First-principles data

| Crystal | Symmetry | Case | Functional | Remark | Result |
|---|---|---|---|---|---|
| Ti₂Rh₃ | I4/mmm, #139 | - | PET-OMAD-S (machine-learned potential) | - | arithmetic mean of the Voigt and Reuss shear moduli 44.13 GPa; Hill-averaged Young's modulus 123.2 GPa; second-order elastic constant C11 233.1 GPa; second-order elastic constant C12 213.4 GPa; second-order elastic constant C13 154.6 GPa; second-order elastic constant C33 259.5 GPa |
| AgHg2GaSe2S2 | Fmm2 | - | r2SCAN | - | average electron effective mass 0.05 m₀ |
| Ti₅Pt₅Ge₃Si₂ | R3m, #160 | Hf incorporated on the Ti sublattice (HfTi) (site 5 of 5), doped with 6.67% hafnium | r²SCANh+SOC | - | theoretical max. energy gap near EF 1.543 eV; theoretical energy gap between occupied and unoccupied states 1.543 eV |
| Sc₃AlO₆ | Cmc2₁, #36 | N incorporated on the O sublattice (NO) (site 2 of 4), 1 out of 24 | AM05 | - | theoretical max. energy gap near EF 2.861 eV; theoretical energy gap between occupied and unoccupied states 0.711 eV |
| NbSnPt2S8 | C2/m | neutral Sn-on-Pt antisite, 24-atom cell, from the pure elements | r²SCAN+rVV10 | doubtful: the cells may differ in a second way, such as a distortion that only some of them made, so their differences needn't come from the stated change | E_form -0.36 eV |
| Ru₂CoCu | P-6m2, #187 | (11-20) surface plane, 3.9 Å thick film | HSEsol | - | work function φ 4.25 eV |
| K₂MnGeF₆ | R-3, #148 | Ag incorporated on the Ge sublattice (AgGe), 1 out of 4 | PBEsol | - | cell spin magnetic moment 19 μB; largest atomic spin magnetic moment 4.186 μB |
| tetragonal silver indium diselenide | - | Sc incorporated on the Ag sublattice (ScAg), 1 out of 10 | PBEsol+SOC | doubtful | cell spin magnetic moment 0.431 μB; largest atomic spin magnetic moment 0.105 μB; largest orbital moment magnitude on any atom 0.001 μB |